Simulation summary

gaseous HfCl(NMe2)3⁺, doublet, cation of: chlorotris(dimethylamido)hafnium by ωB97X-D3(BJ) => largest N-Hf-N angle 114 degrees
gaseous HfF(NMe2)3⁻, doublet, anion of: tris(dimethylamido)fluorohafnium by ωB97X-D3(BJ) (remark: the ion is at best metastable) => largest N-Hf-N angle 123 degrees
gaseous HfCl(NMe2)3⁻, doublet, anion of: chlorotris(dimethylamido)hafnium by ωB97X-D3(BJ) (remark: the ion is at best metastable) => largest N-Hf-N angle 133 degrees